DFT results

Compound, Symmetry, Case, Theory, Remark, Result
(11-20)-oriented hexagonal potassium germanium fluoride surface, P6_3mc, "outermost layer 2 F, subsurface K2GeF2, from the bulk band edges", r2SCAN, -, ionization potential 9.31 eV
trigonal CsTa3O6(SeO3)2, P-3m1, "N on the O site, most favourable growth environment for this defect, position 6i, (x, y, z) = (0.49, 0.51, 0.82)", r2SCAN with HSE06 band edges, further charges may be stable, defect formation energy at the valence band maximum (q = +2) 0.55 eV; defect formation energy at the valence band maximum (q = +1) 2.97 eV; defect formation energy at the valence band maximum (q = 0) 4.33 eV; defect formation energy at the valence band maximum (q = -1) 5.89 eV
monoclinic palladium(II) selenite, C2/m, "F on the O site, Wyckoff position 8j (0.22, 0.31, 0.71)", r2SCAN+rVV10 with HSE06 band edges, -, unpaired-spin count for q = +1 0.00; unpaired-spin count for q = 0 1; unpaired-spin count for q = -1 0.00
monoclinic Ta2MoS6, Cm, -, r2SCAN+rVV10, -, formation energy -1.12 eV/atom